Calculations on the Sc_{Hf}–Zr_{Hf} pair in m-hafnium oxide (charge +1, spin 1, about C1 symmetry, nucleus: O with 3 Hf at 2.04 to 2.21 Å, 2.63 Å from the atom with the most spin) with HSE06 yield a ¹⁷O A-tensor eigenvalue of smallest magnitude of -0.74 MHz, a ¹⁷O A-tensor eigenvalue of intermediate magnitude of -1.70 MHz, a ¹⁷O principal hyperfine coupling constant (largest in magnitude) of -21.2 MHz and a core correction A_1c to the ¹⁷O Fermi-contact hyperfine coupling of 5.87 MHz.